Q: What does ωB97M-V//ωB97X-D3(BJ) give for the initial complex of AlH(CH₃)₂ with Zn(C₂H₅)₂ on the gas-phase ligand-exchange pathway to Al(C₂H₅)(CH₃)₂ + ZnH(C₂H₅) (spin multiplicity 1) (remark: not checked against measurements)?
A: The enthalpy at 298 K relative to the separated reactants is -40.1 kJ/mol.

Task: estimate the ωB97M-V//ωB97X-D3(BJ) result for the initial complex of SiCl(CH₃)₃ with AlH₃ on the gas-phase ligand-exchange pathway to SiHCl(CH₃)₂ + AlH₂(CH₃) (spin multiplicity 1) (remark: not checked against measurements).
Answer: enthalpy at 298 K relative to the separated reactants -45.9 kJ/mol

Q: What does r²SCAN-D4//ωB97X-D3(BJ) give for an intermediate formed when SiH₂Cl₂ oxidatively adds to Pt(CH₃)₂ in the gas phase to afford Pt(SiH₂Cl)(CH₃)₂Cl (in the singlet state, with the new bonds and those yet to be cleaved) (remark: not checked against measurements)?
A: The enthalpy at 298 K relative to the separated reactants is -115.0 kJ/mol.

Q: What does ωB97M-V//ωB97X-D3(BJ) give for the reactant complex for gas-phase abstraction from Al(CH₃)₂Cl by SiCl₃ to give Al(CH₃)₂ and SiCl₄ (S = 1/2) (remark: not checked against measurements)?
A: The enthalpy at 298 K relative to the separated reactants is -35.5 kJ/mol.

Task: estimate the ωB97M-V//ωB97X-D3(BJ) result for the product complex of the gas-phase ligand exchange Ir(acac)(CO)2 + BCl3 → IrCl(CO)2 + BCl2OC(CH3)(CHC(CH3)(O)) (singlet; acac: acetylacetonate) (remark: not checked against measurements).
Answer: enthalpy at 298 K relative to the separated reactants -135.1 kJ/mol

Task: estimate the PBE0-D3(BJ)//ωB97X-D3(BJ) result for the product complex of the gas-phase protolysis Ir(C2H4)2Cp + HI → Ir(C2H4)2I + CpH (singlet) (remark: not checked against measurements).
Answer: enthalpy at 298 K relative to the separated reactants -50.0 kJ/mol

Task: estimate the ωB97M-V//ωB97X-D3(BJ) result for the product complex that precedes separation into Al(CH₃O)(CH₃)₂ and Si(CH₃)(OSiH₃)₃ in the vapor-phase Al(CH₃)₃ + Si(OCH₃)(OSiH₃)₃ reaction (singlet; second reactant: a molecular model of a methoxy group; surface modeled: silica) (remark: not checked against measurements).
Answer: enthalpy at 298 K relative to the separated reactants -120.7 kJ/mol

Q: What does ωB97M-V//ωB97X-D3(BJ) give for the reactant complex of the gas-phase protolysis Ir(MeCp)(cod) + HCOOH → Ir(HCOO)(cod) + MeCpH (singlet; MeCpH: 1-methylcyclopentadiene, cod: 1,5-cyclooctadiene) (remark: not checked against measurements)?
A: The enthalpy at 298 K relative to the separated reactants is -37.8 kJ/mol.

Task: estimate the PW6B95-D3(BJ)//ωB97X-D3(BJ) result for the initial complex of WCl₅ with Zn(C₂H₅)₂ on the gas-phase ligand-exchange pathway to W(C₂H₅)Cl₄ + Zn(C₂H₅)Cl (S = 1/2) (remark: not checked against measurements; strong spin-orbit coupling is left out).
Answer: enthalpy at 298 K relative to the separated reactants -27.4 kJ/mol

Task: estimate the PW6B95-D3(BJ)//ωB97X-D3(BJ) result for the reactant complex of the gas-phase reaction Hf(N(CH3)2)3Cp + Si(NH2)4 → Hf(NHSi(NH2)3)(N(CH3)2)3 + CpH (singlet; second reactant: a molecular model of an amino group; surface modeled: silicon nitride) (remark: not checked against measurements).
Answer: enthalpy at 298 K relative to the separated reactants -30.1 kJ/mol

Q: What does r²SCAN-D4//ωB97X-D3(BJ) give for the reactant complex of the gas-phase reaction HfCpCl3 + Si(OOH)(OSiH3)3 → Hf(OOSi(OSiH3)3)Cl3 + CpH (singlet; second reactant: a molecular model of a hydroperoxide; surface modeled: silica) (remark: not checked against measurements)?
A: The enthalpy at 298 K relative to the separated reactants is -48.5 kJ/mol.

Q: What does ωB97M-V//ωB97X-D3(BJ) give for the RhCl(PF₃)₂···SiF₂ reactant complex on the gas-phase insertion pathway to Rh(SiClF₂)(PF₃)₂ (spin multiplicity 1) (remark: not checked against measurements)?
A: The enthalpy at 298 K relative to the separated reactants is -151.3 kJ/mol.

Q: What does ωB97M-V//ωB97X-D3(BJ) give for the exit-channel complex of the gas-phase Nb(CH₃)₃Cl₂ + Al(CH₃)₃ → Nb(CH₃)₄Cl + Al(CH₃)₂Cl ligand exchange (spin multiplicity 1) (remark: not checked against measurements)?
A: The enthalpy at 298 K relative to the separated reactants is -75.5 kJ/mol.

Q: What does PW6B95-D3(BJ)//ωB97X-D3(BJ) (ωB97X-V for some structures) give for the pre-reaction complex for the gas-phase abstraction reaction RuF₅ + H → RuF₄ + HF (quintet) (remark: not checked against measurements)?
A: The enthalpy at 298 K relative to the separated reactants is -35.4 kJ/mol.

Q: What does r²SCAN-D4//ωB97X-D3(BJ) give for the entrance-channel complex of the gas-phase ScCl₃ + SiHCl₃ → Sc(SiCl₃)Cl₂ + HCl silylation (spin multiplicity 1) (remark: not checked against measurements)?
A: The enthalpy at 298 K relative to the separated reactants is -57.4 kJ/mol.

Q: What does r²SCAN-D4//ωB97X-D3(BJ) give for the post-reaction complex of the abstraction TiCl₃ + H → TiCl₂ + HCl in the gas phase (spin multiplicity 3) (remark: not checked against measurements)?
A: The enthalpy at 298 K relative to the separated reactants is -22.0 kJ/mol.